{"formula": "Pt₅AlP", "sg": "P4/mmm, tetragonal", "case": "(0 0 1)-oriented surface, outermost layer half a layer of P, subsurface 2 Pt", "xc": "DFT (r2SCAN)", "half the trace of the surface stress tensor (tensile positive) [N/m]": 2.0}